Simulation summary

When Ni₅Ru₄V₄(100) surface in I4/m, tetragonal (film thickness 9.2 Å) is calculated with r2SCAN, the average distance from each atom to its closest neighbor is 2.367 Å, the vertical distance between the film's topmost and bottommost nuclei is 8.287 Å and the minimum distance between any two atoms is 2.202 Å.
We ran HSE06 on Cd₅S₃Te₂(100) surface in Imm2, orthorhombic (film thickness 4.3 Å) and found that its average distance from each atom to its closest neighbor is 2.526 Å, its vertical distance between the film's topmost and bottommost nuclei is 3.164 Å and its minimum distance between any two atoms is 2.458 Å.
When VNb₂TaN₄(112̄0) surface in P6̄m2, hexagonal (film thickness 7.2 Å) is calculated with PBEsol, the average distance from each atom to its closest neighbor is 2.068 Å, the vertical distance between the film's topmost and bottommost nuclei is 5.694 Å and the minimum distance between any two atoms is 1.911 Å.
When the (10-10) surface of MnCu4In in P63mc (12.7 Å film) is calculated with PBEsol, the average distance from each atom to its closest neighbor is 2.512 Å, the vertical distance between the film's topmost and bottommost nuclei is 11.32 Å and the minimum distance between any two atoms is 2.341 Å.
We ran r2SCAN on CoCr₂B₂(101) surface in P4/mbm, tetragonal (film thickness 9.1 Å) and found that its average distance from each atom to its closest neighbor is 2.002 Å, its vertical distance between the film's topmost and bottommost nuclei is 8.636 Å and its minimum distance between any two atoms is 1.730 Å.
When a nanosheet of Sn₂Te₃ in R3̄m, rhombohedral (1-layer slab) is calculated with r2SCAN+rVV10, the average distance from each atom to its closest neighbor is 2.979 Å, the thickness t measured between outermost atomic centres is 7.300 Å and the cell length a is 4.193 Å.
We ran PBEsol on the (101) surface of NaFeP in P4/nmm (9.8 Å film) and found that its average distance from each atom to its closest neighbor is 2.389 Å, its vertical distance between the film's topmost and bottommost nuclei is 9.082 Å and its minimum distance between any two atoms is 2.124 Å.
When ZnCdBeTe₃(112̄0) surface in P3m1, trigonal (film thickness 8.5 Å) is calculated with HSE06, the average distance from each atom to its closest neighbor is 2.547 Å, the vertical distance between the film's topmost and bottommost nuclei is 7.530 Å and the minimum distance between any two atoms is 2.375 Å.